Calculated properties

magnesium copper silver antimonide Mg2CuAgSb2 (No. 120), temperature: 300 by DFT-HSE06 (remark: k-mesh untested) -> lattice thermal conductivity along the most conductive direction at room temperature from the Boltzmann transport equation with HSE06 0.89 W/(m·K), average lattice thermal conductivity without isotope scattering at room temperature from the Boltzmann transport equation using HSE06 0.88 W/(m·K), lattice thermal conductivity along the a axis at room temperature from the Boltzmann transport equation with HSE06 0.89 W/(m·K), lattice thermal conductivity along the b axis at room temperature from the Boltzmann transport equation with HSE06 0.89 W/(m·K), lattice thermal conductivity along the c axis at room temperature (BTE, HSE06) 0.85 W/(m·K)
sodium tantalum oxide NaTaO2 (No. 194), temperature: 300 by DFT-HSE06 -> lattice thermal conductivity along the most conductive direction at room temperature from the Boltzmann transport equation with HSE06 68.32 W/(m·K), average lattice thermal conductivity without isotope scattering at room temperature from the Boltzmann transport equation using HSE06 47.81 W/(m·K), relative weight of the four-phonon channel in the scattering of phonons that carry heat, from HSE06-based Boltzmann transport at room temperature 6.9 %, MFP below which phonons contribute 50% of κ_lat at room temperature (HSE06, BTE) 74.1 nm, lattice thermal conductivity along the a axis at room temperature from the Boltzmann transport equation with HSE06 68.32 W/(m·K), lattice thermal conductivity along the b axis at room temperature from the Boltzmann transport equation with HSE06 68.32 W/(m·K)
ScAlB2O6 (No. 148), temperature: 300 by DFT-HSE06 -> lattice thermal conductivity along the most conductive direction at room temperature from the Boltzmann transport equation with HSE06 21.84 W/(m·K), average lattice thermal conductivity without isotope scattering at room temperature from the Boltzmann transport equation using HSE06 21.05 W/(m·K), relative weight of the four-phonon channel in the scattering of phonons that carry heat, from HSE06-based Boltzmann transport at room temperature 3.1 %, MFP below which phonons contribute 50% of κ_lat at room temperature (HSE06, BTE) 39.7 nm, lattice thermal conductivity along the a axis at room temperature from the Boltzmann transport equation with HSE06 21.84 W/(m·K), lattice thermal conductivity along the b axis at room temperature from the Boltzmann transport equation with HSE06 21.84 W/(m·K)
orthorhombic TiLa2O5 by DFT-HSE06 -> lattice thermal conductivity along the most conductive direction at room temperature from the Boltzmann transport equation with HSE06 5.15 W/(m·K)
cristobalite-type boron arsenate, temperature: 300 by DFT-HSE06 -> lattice thermal conductivity along the most conductive direction at room temperature from the Boltzmann transport equation with HSE06 46.16 W/(m·K), average lattice thermal conductivity without isotope scattering at room temperature from the Boltzmann transport equation using HSE06 42.56 W/(m·K), relative weight of the four-phonon channel in the scattering of phonons that carry heat, from HSE06-based Boltzmann transport at room temperature 12.7 %, MFP below which phonons contribute 50% of κ_lat at room temperature (HSE06, BTE) 82.2 nm, lattice thermal conductivity along the a axis at room temperature from the Boltzmann transport equation with HSE06 46.16 W/(m·K), lattice thermal conductivity along the b axis at room temperature from the Boltzmann transport equation with HSE06 46.16 W/(m·K)
AuSi3C4As (No. 156), temperature: 300 by DFT-HSE06 -> lattice thermal conductivity along the most conductive direction at room temperature from the Boltzmann transport equation with HSE06 165.83 W/(m·K), average lattice thermal conductivity without isotope scattering at room temperature from the Boltzmann transport equation using HSE06 134.88 W/(m·K), relative weight of the four-phonon channel in the scattering of phonons that carry heat, from HSE06-based Boltzmann transport at room temperature 7.4 %, MFP below which phonons contribute 50% of κ_lat at room temperature (HSE06, BTE) 186.6 nm, lattice thermal conductivity along the a axis at room temperature from the Boltzmann transport equation with HSE06 165.83 W/(m·K), lattice thermal conductivity along the b axis at room temperature from the Boltzmann transport equation with HSE06 165.83 W/(m·K)
GaCuGeSiAs4 (No. 82), temperature: 300 by DFT-HSE06 -> lattice thermal conductivity along the most conductive direction at room temperature from the Boltzmann transport equation with HSE06 24.22 W/(m·K), average lattice thermal conductivity without isotope scattering at room temperature from the Boltzmann transport equation using HSE06 23.81 W/(m·K), relative weight of the four-phonon channel in the scattering of phonons that carry heat, from HSE06-based Boltzmann transport at room temperature 9.0 %, MFP below which phonons contribute 50% of κ_lat at room temperature (HSE06, BTE) 311.2 nm, lattice thermal conductivity along the a axis at room temperature from the Boltzmann transport equation with HSE06 24.22 W/(m·K), lattice thermal conductivity along the b axis at room temperature from the Boltzmann transport equation with HSE06 24.22 W/(m·K)
Cu2Pt4SiB2S10 (P2221), temperature: 300 by DFT-HSE06 -> lattice thermal conductivity along the most conductive direction at room temperature from the Boltzmann transport equation with HSE06 17.49 W/(m·K), average lattice thermal conductivity without isotope scattering at room temperature from the Boltzmann transport equation using HSE06 13.70 W/(m·K), relative weight of the four-phonon channel in the scattering of phonons that carry heat, from HSE06-based Boltzmann transport at room temperature 5.6 %, MFP below which phonons contribute 50% of κ_lat at room temperature (HSE06, BTE) 165.4 nm, lattice thermal conductivity along the a axis at room temperature from the Boltzmann transport equation with HSE06 17.08 W/(m·K), lattice thermal conductivity along the b axis at room temperature from the Boltzmann transport equation with HSE06 5.74 W/(m·K)
rubidium chromium vanadium oxide RbCrV3O8 (No. 8), temperature: 300 by DFT-HSE06 (remark: without scattering by spins, k-mesh untested) -> lattice thermal conductivity along the most conductive direction at room temperature from the Boltzmann transport equation with HSE06 13.81 W/(m·K), average lattice thermal conductivity without isotope scattering at room temperature from the Boltzmann transport equation using HSE06 7.80 W/(m·K), lattice thermal conductivity along the a axis at room temperature from the Boltzmann transport equation with HSE06 4.61 W/(m·K), lattice thermal conductivity along the b axis at room temperature from the Boltzmann transport equation with HSE06 13.81 W/(m·K), lattice thermal conductivity along the c axis at room temperature (BTE, HSE06) 4.84 W/(m·K)
boron nitride (BN) (No. 216), temperature: 300 by DFT-HSE06 -> lattice thermal conductivity along the most conductive direction at room temperature from the Boltzmann transport equation with HSE06 971.39 W/(m·K), average lattice thermal conductivity without isotope scattering at room temperature from the Boltzmann transport equation using HSE06 2143.15 W/(m·K), relative weight of the four-phonon channel in the scattering of phonons that carry heat, from HSE06-based Boltzmann transport at room temperature 0.5 %, MFP below which phonons contribute 50% of κ_lat at room temperature (HSE06, BTE) 383.5 nm, lattice thermal conductivity along the a axis at room temperature from the Boltzmann transport equation with HSE06 971.39 W/(m·K), lattice thermal conductivity along the b axis at room temperature from the Boltzmann transport equation with HSE06 971.39 W/(m·K); vs experiment: thermal conductivity = 6 W/(cm K) (cubic, polycrystal)
wurtzite zinc(II) sulfide, temperature: 300 by DFT-HSE06 -> lattice thermal conductivity along the most conductive direction at room temperature from the Boltzmann transport equation with HSE06 36.97 W/(m·K), average lattice thermal conductivity without isotope scattering at room temperature from the Boltzmann transport equation using HSE06 39.63 W/(m·K), relative weight of the four-phonon channel in the scattering of phonons that carry heat, from HSE06-based Boltzmann transport at room temperature 19.7 %, MFP below which phonons contribute 50% of κ_lat at room temperature (HSE06, BTE) 390.5 nm, lattice thermal conductivity along the a axis at room temperature from the Boltzmann transport equation with HSE06 35.87 W/(m·K), lattice thermal conductivity along the b axis at room temperature from the Boltzmann transport equation with HSE06 35.87 W/(m·K); vs experiment: ZnS (wurtzite, P63mc): thermal conductivity = 27 W/(m K) (in the basal plane)
ScSeS (P-1) by DFT-HSE06 -> lattice thermal conductivity along the most conductive direction at room temperature from the Boltzmann transport equation with HSE06 3.18 W/(m·K)
double perovskite Sr2AlTaO6 (Fm-3m), temperature: 300, grain: 20 by DFT-HSE06 -> lattice thermal conductivity along the most conductive direction at room temperature from the Boltzmann transport equation with HSE06 8.41 W/(m·K), average lattice thermal conductivity without isotope scattering at room temperature from the Boltzmann transport equation using HSE06 8.43 W/(m·K), relative weight of the four-phonon channel in the scattering of phonons that carry heat, from HSE06-based Boltzmann transport at room temperature 17.5 %, MFP below which phonons contribute 50% of κ_lat at room temperature (HSE06, BTE) 6.4 nm, lattice thermal conductivity along the a axis at room temperature from the Boltzmann transport equation with HSE06 8.41 W/(m·K), lattice thermal conductivity along the b axis at room temperature from the Boltzmann transport equation with HSE06 8.41 W/(m·K)
magnesium scandium oxide MgSc2O4 (No. 227), temperature: 300 by DFT-HSE06 -> lattice thermal conductivity along the most conductive direction at room temperature from the Boltzmann transport equation with HSE06 23.13 W/(m·K), average lattice thermal conductivity without isotope scattering at room temperature from the Boltzmann transport equation using HSE06 23.29 W/(m·K), relative weight of the four-phonon channel in the scattering of phonons that carry heat, from HSE06-based Boltzmann transport at room temperature 3.4 %, MFP below which phonons contribute 50% of κ_lat at room temperature (HSE06, BTE) 112.8 nm, lattice thermal conductivity along the a axis at room temperature from the Boltzmann transport equation with HSE06 23.13 W/(m·K), lattice thermal conductivity along the b axis at room temperature from the Boltzmann transport equation with HSE06 23.13 W/(m·K)
MoCs2SiN4 (No. 216), temperature: 300 by DFT-HSE06 -> lattice thermal conductivity along the most conductive direction at room temperature from the Boltzmann transport equation with HSE06 7.17 W/(m·K), average lattice thermal conductivity without isotope scattering at room temperature from the Boltzmann transport equation using HSE06 7.24 W/(m·K), relative weight of the four-phonon channel in the scattering of phonons that carry heat, from HSE06-based Boltzmann transport at room temperature 12.9 %, MFP below which phonons contribute 50% of κ_lat at room temperature (HSE06, BTE) 6.7 nm, lattice thermal conductivity along the a axis at room temperature from the Boltzmann transport equation with HSE06 7.17 W/(m·K), lattice thermal conductivity along the b axis at room temperature from the Boltzmann transport equation with HSE06 7.17 W/(m·K)
MgSiF6 (R-3) by DFT-HSE06 -> lattice thermal conductivity along the most conductive direction at room temperature from the Boltzmann transport equation with HSE06 5.26 W/(m·K)
zinc aluminum tin nitride ZnAl2SnN4 (No. 121), temperature: 300, grain: 20 by DFT-HSE06 -> lattice thermal conductivity along the most conductive direction at room temperature from the Boltzmann transport equation with HSE06 88.47 W/(m·K), average lattice thermal conductivity without isotope scattering at room temperature from the Boltzmann transport equation using HSE06 89.53 W/(m·K), relative weight of the four-phonon channel in the scattering of phonons that carry heat, from HSE06-based Boltzmann transport at room temperature 2.6 %, MFP below which phonons contribute 50% of κ_lat at room temperature (HSE06, BTE) 279.6 nm, lattice thermal conductivity along the a axis at room temperature from the Boltzmann transport equation with HSE06 88.47 W/(m·K), lattice thermal conductivity along the b axis at room temperature from the Boltzmann transport equation with HSE06 88.47 W/(m·K)
CaB2O4 (Pbcn), temperature: 300 by DFT-HSE06 -> lattice thermal conductivity along the most conductive direction at room temperature from the Boltzmann transport equation with HSE06 7.80 W/(m·K), average lattice thermal conductivity without isotope scattering at room temperature from the Boltzmann transport equation using HSE06 4.17 W/(m·K), relative weight of the four-phonon channel in the scattering of phonons that carry heat, from HSE06-based Boltzmann transport at room temperature 19.8 %, MFP below which phonons contribute 50% of κ_lat at room temperature (HSE06, BTE) 4.5 nm, lattice thermal conductivity along the a axis at room temperature from the Boltzmann transport equation with HSE06 1.98 W/(m·K), lattice thermal conductivity along the b axis at room temperature from the Boltzmann transport equation with HSE06 7.80 W/(m·K)
barium copper oxide BaCu2O4 (No. 12), temperature: 300 by DFT-HSE06 -> lattice thermal conductivity along the most conductive direction at room temperature from the Boltzmann transport equation with HSE06 24.57 W/(m·K), average lattice thermal conductivity without isotope scattering at room temperature from the Boltzmann transport equation using HSE06 9.66 W/(m·K), relative weight of the four-phonon channel in the scattering of phonons that carry heat, from HSE06-based Boltzmann transport at room temperature 14.6 %, MFP below which phonons contribute 50% of κ_lat at room temperature (HSE06, BTE) 13.0 nm, lattice thermal conductivity along the a axis at room temperature from the Boltzmann transport equation with HSE06 1.54 W/(m·K), lattice thermal conductivity along the b axis at room temperature from the Boltzmann transport equation with HSE06 24.57 W/(m·K)
Al6Tl8Si6O24ClF (No. 195), temperature: 300 by DFT-HSE06 -> lattice thermal conductivity along the most conductive direction at room temperature from the Boltzmann transport equation with HSE06 1.18 W/(m·K), average lattice thermal conductivity without isotope scattering at room temperature from the Boltzmann transport equation using HSE06 1.18 W/(m·K), relative weight of the four-phonon channel in the scattering of phonons that carry heat, from HSE06-based Boltzmann transport at room temperature 14.8 %, MFP below which phonons contribute 50% of κ_lat at room temperature (HSE06, BTE) 1.8 nm, lattice thermal conductivity along the a axis at room temperature from the Boltzmann transport equation with HSE06 1.18 W/(m·K), lattice thermal conductivity along the b axis at room temperature from the Boltzmann transport equation with HSE06 1.18 W/(m·K)
TiGeO4 (I41md) by DFT-HSE06 -> lattice thermal conductivity along the most conductive direction at room temperature from the Boltzmann transport equation with HSE06 8.67 W/(m·K)
manganese silicon nitride (MnSiN2) (No. 122), temperature: 300 by DFT-HSE06 (remark: without scattering by spins) -> lattice thermal conductivity along the most conductive direction at room temperature from the Boltzmann transport equation with HSE06 59.23 W/(m·K), average lattice thermal conductivity without isotope scattering at room temperature from the Boltzmann transport equation using HSE06 59.13 W/(m·K), lattice thermal conductivity along the a axis at room temperature from the Boltzmann transport equation with HSE06 59.23 W/(m·K), lattice thermal conductivity along the b axis at room temperature from the Boltzmann transport equation with HSE06 59.23 W/(m·K), lattice thermal conductivity along the c axis at room temperature (BTE, HSE06) 58.54 W/(m·K)
zirconium tin oxide ZrSn2O6 (No. 29) by DFT-HSE06 -> lattice thermal conductivity along the most conductive direction at room temperature from the Boltzmann transport equation with HSE06 14.17 W/(m·K)
Pr2Sr2As3Br (No. 166), temperature: 300 by DFT-HSE06 -> lattice thermal conductivity along the most conductive direction at room temperature from the Boltzmann transport equation with HSE06 3.08 W/(m·K), average lattice thermal conductivity without isotope scattering at room temperature from the Boltzmann transport equation using HSE06 2.45 W/(m·K), relative weight of the four-phonon channel in the scattering of phonons that carry heat, from HSE06-based Boltzmann transport at room temperature 20.5 %, MFP below which phonons contribute 50% of κ_lat at room temperature (HSE06, BTE) 12.8 nm, lattice thermal conductivity along the a axis at room temperature from the Boltzmann transport equation with HSE06 3.08 W/(m·K), lattice thermal conductivity along the b axis at room temperature from the Boltzmann transport equation with HSE06 3.08 W/(m·K)